Simulation summary

Calculations on BaMgZn (space group #62) with GGA-PBE yield a net magnetic moment μ of 0.00 μB/atom. Calculations on PbF₃ (space group #132) with r²SCAN yield a calculated minimum direct energy gap of 2.37 eV. With HSE, we obtain for Li₃Rh₃Bi₄ (space group #225) a calculated minimum direct energy gap of 0.31 eV. With r²SCAN, we obtain for CuMgO2 (space group Pmma) a cell volume per atom of 9.4 A^3/atom. With HSE, we obtain for Cs₂CaTiF₆ (space group #225) a calculated bandgap energy of 2.80 eV. With GGA-PBE, we obtain for YBiBr₆ (space group #146) a formation energy from the elements of -1.35 eV per atom. With r2SCAN+U, we obtain for potassium chromium trifluoride (space group #152) a net magnetic moment μ of 0.80 μB/atom. Calculations on K₅NiGe₂O₈ (space group #9) with r2SCAN+U (remark: the magnetic order is undecided) yield a maximum local magnetic moment of 0.80 μB, a saturation magnetic polarisation J_s of 0.04 T and an energy gain of the FM state over the most stable alternative spin configuration of 0.0 meV per magnetic atom. Calculations on Pb₂PuO₄ (space group #129) with r2SCAN+rVV10 yield a theoretical density of 10.16 g/cm^3, a signed distance to the hull of all other phases (positive above) of 23 meV per atom and an atomization energy per atom of 5.30 eV per atom. With GGA-PBE, we obtain for NiTa₃O₈ (space group #38) a net magnetic moment μ of 0.08 μB/atom. Calculations on TlAuS₂ (space group #12) with r²SCAN yield a cell volume per atom of 27.7 A^3/atom. With r²SCAN, we obtain for thortveitite (Sc2Si2O7) (space group C2/m) a formation energy from the elements of -3.44 eV per atom.